Calculated properties

Task: estimate the DFT-LDA result for a neutral P vacancy (site 2 of 2) in Al7P4As3 (P1) (28-atom cell) (remark: doubtful: the moment doesn't fit the electron count, so bands are partly filled on this k-mesh).
Answer: total magnetization of the cell 0.730 Bohr magnetons and largest local spin magnetic moment μ_spin 0.040 Bohr magnetons

Q: What does DFT (r2SCAN) give for a neutral vacant zirconium site (next to 2 Ge and 2 P) in Zr₄GeP₂ (P2₁/m, no. 11) (simulation box of 28 atoms)?
A: The mean outward NN displacement Δr around the defect is -0.121 Å and the maximum atomic displacement in the host lattice is 0.172 Å.